Computed values

Q: What does LDA give for tetragonal SnTl$_{4}$Ca$_{5}$ (P4/mmm, tetragonal)?
A: The electronic DOS in a window of about ±0.2 eV centered on the Fermi energy is 0.519 states/eV per atom.